First-principles data

Task: estimate the HSE06 result for titanium at the yttrium position in YAG (Y$_3$Al$_5$O$_{12}$) in Ia$\bar{3}$d.
Answer: (+/0) thermodynamic transition level above the valence band edge 2.78 eV, donor ionization energy (+/0) 3.53 eV, acceptor ionization energy (0/−) 4.89 eV and (0/−) thermodynamic transition level below the conduction band edge 1.42 eV